DFT results

Σ75 (7-51)[11-2] symmetric tilt grain boundary in diamond-cubic Si | r2SCAN (remark: from thin grains and few k-points, so it can be tenths of an eV off) | position of the highest occupied level relative to the bulk valence band edge -0.07 eV | lowest unoccupied level with respect to the bulk conduction band bottom 0.16 eV